r²SCAN run on tetragonal barium titanium oxide in P4mm, cleavage along the (100) plane, tetragonal perovskite structure, cut between atomic planes 1.99 Å apart, with Ti and O outermost on one side and Ba and O on the other (remark: in r2SCAN the structure is unstable, or nearly so, even before it's strained) finished: broken-bond density = 24.5 per nm²
r²SCAN run on amorphous In-Ga mixed oxide with a molar In-to-Ga ratio of 1:1, Ga atom (bonded to 4 O; 2.94 Å from the defect) at interstitial H (charge -1; as a hydroxyl; nearest metals Ga at 2.4 Å, In at 2.6 Å, In at 2.7 Å, Ga at 2.8 Å and Ga at 2.9 Å) (remark: such values missed their lab check; a learned potential made the glass; the structure isn't a minimum in HSE06; metals trap two of the electrons, and in HSE06 such forms are almost never as stable as charge +1; includes a lasting rearrangement of the glass) finished: C_Q (e²qQ/h) of ⁷¹Ga = 16.1 MHz, electric field gradient asymmetry parameter = 0.63
harmonic transition-state theory on r2SCAN+rVV10//rev-vdW-DF2 run on Ru–CH₂CHCHCH bond cleavage in adsorbed Ru(CH₂CHCHCH), giving Ru* + CH₂CHCHCH*, on Ru(101̄5) (remark: the same calculation in rev-vdW-DF2 missed its lab check on barriers) finished: decadic logarithm of the forward rate coefficient in s⁻¹ at 200 °C = 7.5, decadic logarithm of the forward rate coefficient in s⁻¹ at 300 °C = 8.4, decadic logarithm of the forward rate coefficient in s⁻¹ at 400 °C = 9.1, log10 of the reverse rate coefficient in s⁻¹ per surface site at 300 °C, for unit coverages of the reacting species = 11.2
PBEsol ΔSCF on r2SCAN+rVV10 geometries run on a-Si₃N₄ with 4.3 NH₂/nm² and 4.3 NH/nm², surface N atom (bonded to 2 H and Si, and to Hf of the adsorbate; 0.1 Å above the adsorbate-free surface's top heavy atom) beside reacted HfI4 (split into HfI3 (on N) and I (on Si)), surface concentration Γ = 0.86 nm⁻² (remark: its lab check passed, but had no case like this; one small patch, and a learned potential made the glass; the surface is metastable, as it has a lower form; other products may be lower) finished: N 1s BE (vs. E_vac of the adsorbate-free surface, one-point calibration to experiment) = 403.08 eV, ΔBE(N 1s) vs. the substrate peak = 1.91 eV
r²SCAN run on zircon-type hafnium orthosilicate, hafnium vacancy (VHf), charge state 0 (remark: such values missed their lab check) finished: mean initial-state O 1s binding energy shift of 2 atoms at 1.9 Å from the defect centre, relative to the pristine crystal = 2.02 eV, mean initial-state O 1s binding energy shift of 2 atoms at 2.2 Å from the defect centre, relative to the pristine crystal = -1.32 eV, mean initial-state O 1s binding energy shift of 2 atoms at 2.3 Å from the defect centre, relative to the pristine crystal = 2.47 eV, mean initial-state O 1s binding energy shift of 2 atoms at 2.5 Å from the defect centre, relative to the pristine crystal = -0.71 eV, mean initial-state Si 2p binding energy shift of 2 atoms at 3.0 Å from the defect centre, relative to the pristine crystal = 0.17 eV, mean initial-state Si 2p binding energy shift of 2 atoms at 3.5 Å from the defect centre, relative to the pristine crystal = 0.22 eV
r2SCAN with half a core hole run on a-In–Ga–Zn–O with cation ratio In:Ga:Zn = 3:1:1, O atom (neighbours Zn at 1.92 Å (which has 4 O), Zn at 1.94 Å (4 O), Zn at 1.96 Å (4 O), In at 2.17 Å (6 O); 2.98 Å from the defect) at an O vacancy (charge 0; the missing O was bonded to 2 In and 2 Zn; nearest metals In at 1.7 Å, Zn at 2.1 Å, In at 2.2 Å, Zn at 2.6 Å and Ga at 3.2 Å), broadening width 1 eV, energies corrected to reproduce the experimental peak in ZnO (remark: not checked against measurements; a learned potential made the glass) finished: maximum cross-section σ_max of the 1st of 2 O K-edge absorption peaks = 1.13 Mb, absolute height of the 2nd of 2 peaks in the oxygen K-edge absorption spectrum = 0.50 Mb
B3LYP-D4/C-PCM run on intermediate 2 of the aqueous Si(NHSiH₃)F₂-NHSiH₃ + HF₂⁻ reaction (silicon nitride cluster model, Si–N cleavage), 3 further explicit waters, etchant at 1 mol/L, associative path; at this point: adduct finished: Si–N distance to the leaving group = 1.711 Å
B2GP-PLYP-D3(BJ)//ωB97X-D3(BJ) run on the gas-phase ion-pair formation e⁻ + Rh(C4H6) → Rh⁻ + 1,3-C4H6⁺ + e⁻, ligand: butadiene (remark: not checked against measurements; an atom's spin-orbit lowering may be too small) finished: thermochemical threshold at 0 K = 10.01 eV
r2SCAN+rVV10 on r2SCAN geometries run on bare α-Al2O3(0001), recoil ejection of O from the surface, T = 0 K, cell area A = 1.37 nm², outward recoil ⊥ surface, O bound to 3 substrate Al atoms, height −0.14 Å relative to the topmost atom (remark: not checked against measurements) finished: unrelaxed binding energy of O (cost of removal as a neutral atom, all atoms fixed) = 9.49 eV
r2SCAN molecular dynamics run on bare (111) face of Pt, one impact of a neutral 14.3 eV Xe atom, impact at 45° to the surface normal on a slab at 0 K, incoming line at perpendicular distances of 1.59 and 1.69 Å from two uppermost Pt atoms, depth positive below the highest host atom and negative above (remark: one trajectory, not a mean) finished: increase in potential energy at t = 1.3 fs = -0.07 eV, increase in potential energy at t = 16.5 fs = -0.11 eV, increase in potential energy at t = 30.6 fs = -0.10 eV, increase in potential energy at t = 44.8 fs = 0.06 eV, increase in potential energy at t = 59.1 fs = 0.63 eV, increase in potential energy at t = 74 fs = 2.72 eV
transition-state theory on HSE06-D3(BJ)//r2SCAN+rVV10 run on amorphous SiO₂ surface bearing 4.1 OH groups per nm², reaction O-H* + MoOCl4 → O-MoOCl3* + HCl, supercell area 1.45 nm², p_gas = 10 Pa (remark: r2SCAN+rVV10 missed its lab check on sticking probabilities; one patch of a glass that a learned potential made; the slab has a lower form) finished: Arrhenius activation energy of the reaction from the adsorbed state at 250 °C = 0.44 eV, lg(k/s⁻¹) for the reaction starting from the adsorbed state, 250 °C = 8.0, log10(k_rev/s⁻¹) at 250 °C = 11.6, lg of the reactive collision probability at the surface at 250 °C = -1.1
HSE06-D3(BJ)//r2SCAN+rVV10 run on hydroxylated wz-ZnO(0001) slab with a bridging OH surface density of 5.6 nm⁻², HfCl4 adsorbed, lateral cell area: 1.08 nm² (remark: not checked against measurements; includes a rearrangement of the surface; the polar slab has an unscreened field) finished: ΔE_ads for the molecularly adsorbed state (negative = stable) = -4.12 eV
ωB97X-D3(BJ) run on the transition state of the gas-phase ligand exchange Ru(CH3)Cp(CO)2 + Si2H6 → RuHCp(CO)2 + CH3SiH2SiH3, singlet path finished: breaking ruthenium–carbon bond distance = 2.32 Å, Mayer bond order (MBO) of the Ru–C bond being broken = 0.48, breaking silicon–hydrogen bond distance = 1.94 Å, Mayer bond order (MBO) of the Si–H bond being broken = 0.22, Ru···H separation in the nascent bond = 1.59 Å, Mayer bond order between the bond-forming Ru and H atoms = 0.66
transition-state theory on ωB97M-V//r2SCAN+rVV10 run on amorphous HfO2 with 6.7 OH per nm², reaction O-H* + Hf(NMe2)4 → O-Hf(NMe2)3* + HNMe2 (Hf(NMe2)4 = tetrakis(dimethylamido)hafnium) at a full inhibitor layer of 1,2,4-triazole (bound by triazole + OH* → C2H2N3* + H2O; 4.2 per nm²), 1.19 nm² cell, gas at 10 Pa (remark: not checked against measurements; a surface atom is drawn up, over an unknown barrier; one patch of a glass that a learned potential made; with estimated vibrations) finished: log₁₀ of the net reaction rate per surface site (s⁻¹) at 150 °C, side reactions ignored = -5.6, log₁₀ of the net reaction rate per surface site (s⁻¹) at 250 °C, side reactions ignored = -5.5, log₁₀ of the net reaction rate per surface site (s⁻¹) at 350 °C, side reactions ignored = -5.5
rev-vdW-DF2 run on one N adatom on pristine θ-TaN(0001) with Ta termination finished: adatom–Ta bond length (shortest) at the most stable site = 2.03 Å, adsorption height at the most stable site, measured from the clean surface's topmost atom = 1.18 Å, net atomic charge from Bader analysis at the most stable site = -1.41 e, adatom local spin magnetic moment, magnitude, by Hirshfeld analysis at the energetically most favorable site = 0.00 μ_B
r2SCAN+rVV10 run on amorphous H₁₂Si₁₀₈ (a-Si:H, 10 at.% H), one CO molecule, bottleneck of a single cell, Si16 ring, center 1.37 Å from nearest unperturbed host atom, min. contact C–H 1.89 Å (remark: not checked against measurements; a learned potential made the glass; for the intact gas, which may also react with the glass) finished: permeation barrier (highest point on the lowest-barrier path through the glass, relative to the free gas) = 1.51 eV, migration energy Em (deepest site to the peak of the lowest-barrier path across the glass) = 1.46 eV, zero-point contribution to the permeation barrier = 0.05 eV